Simulation summary

## 4H-SiC (P63mc), B on Si's site next to B on Si's site, in its lowest form at each charge
HSE06 results
remark: not checked against measurements
V$_{rel}$ (q = 0): -9.7 Å³
formation energy sensitivity to equibiaxial tensile strain in the (001) plane for the defect with charge 0, ∂E$_{form}$/∂ε: 253 meV/%
minimum ∂E$_{form}$/∂ε over orientations, uniaxial tension along [100] with lateral relaxation, charge state 0: 43 meV/%
dE_f/dε for uniaxial stress ∥ [100] (ε > 0 in tension, q = 0, max. over orientations): 139 meV/%

## monoclinic hafnia, nitrogen on the oxygen site complexed with fluorine on the oxygen site, most stable geometry for each charge state
HSE06 results
remark: the pair may not be bound; not checked against measurements
relaxation volume in charge state +3 with the Fermi level at the valence band maximum: 4.5 Å³
relaxation volume at charge +3, Fermi level at the bottom of the conduction band: 4.7 Å³

## Si (silicon), oxygen interstitial complexed with a fluorine interstitial, most stable geometry for each charge state
r2SCAN results
relaxation volume in charge state +1 with the Fermi level at the valence band maximum: 21.3 Å³
relaxation volume at charge +1, Fermi level at the bottom of the conduction band: 18.5 Å³
lowest (most negative or least positive) strain derivative of the formation energy among defect orientations, (001) biaxial tension, charge state +1, Fermi level at the valence band maximum: -167 meV/%
(dE_f/dε_∥)_max over orientations, (001) biaxial strain, tension positive, q = +1, E$_{F}$ = E$_{VBM}$: -155 meV/%
strain derivative of the defect formation energy for uniaxial stress along [110] (tensile strain positive), charge state +1, E$_{F}$ at the VBM, minimum over defect orientations: -141 meV/%
maximum strain derivative of the defect formation energy over orientations, uniaxial tension along [110], charge state +1, Fermi level at the VBM: -4 meV/%

## α-Al2O3 (R-3c), Na on Al's site, in its lowest form at each charge
HSEsol results
remark: not checked against measurements
relaxation volume in charge state -1 with the Fermi level at the valence band maximum: 9.0 Å³
relaxation volume at charge -1, Fermi level at the bottom of the conduction band: 1.0 Å³

## AlN (aluminum nitride), gallium on the aluminum site, most stable geometry for each charge state
r2SCAN results
remark: not checked against measurements
V$_{rel}$ (q = 0): 2.0 Å³
formation energy sensitivity to equibiaxial tensile strain in the (001) plane for the defect with charge 0, ∂E$_{form}$/∂ε: -28 meV/%
strain coefficient of the formation energy for uniaxial stress along [100], tension positive, charge state q = 0: -10 meV/%

## β-Ga2O3 (C2/m), C on O's site next to interstitial Li, in its lowest form at each charge
r2SCAN results
remark: not checked against measurements
relaxation volume in charge state -1 with the Fermi level at the valence band maximum: 15.0 Å³
relaxation volume at charge -1, Fermi level at the bottom of the conduction band: 7.8 Å³
linear strain dependence of the formation energy under in-plane biaxial tension on (001), defect charge -1, Fermi level pinned at the valence band edge: -274 meV/%
dE_f/dε (uniaxial stress ∥ [100], tensile ε > 0, q = -1, E$_{F}$ = E$_{VBM}$): -148 meV/%

## β-silicon nitride, platinum on the silicon site, most stable geometry for each charge state
HSE06 results
remark: not checked against measurements
V$_{rel}$ (q = 0): 5.6 Å³
formation energy sensitivity to equibiaxial tensile strain in the (001) plane for the defect with charge 0, ∂E$_{form}$/∂ε: -166 meV/%
minimum ∂E$_{form}$/∂ε over orientations, uniaxial tension along [100] with lateral relaxation, charge state 0: -232 meV/%
dE_f/dε for uniaxial stress ∥ [100] (ε > 0 in tension, q = 0, max. over orientations): 58 meV/%

## C (carbon) (Fd$\bar{3}$m), substitutional silver atom, most stable geometry for each charge state
HSE06 results
remark: the spin is unsure
relaxation volume in charge state -1 with the Fermi level at the valence band maximum: 14.2 Å³
relaxation volume at charge -1, Fermi level at the bottom of the conduction band: 13.3 Å³
linear strain dependence of the formation energy under in-plane biaxial tension on (001), defect charge -1, Fermi level pinned at the valence band edge: -732 meV/%
strain derivative of the defect formation energy for uniaxial stress along [110] (tensile strain positive), charge state -1, E$_{F}$ at the VBM, minimum over defect orientations: -409 meV/%
maximum strain derivative of the defect formation energy over orientations, uniaxial tension along [110], charge state -1, Fermi level at the VBM: -316 meV/%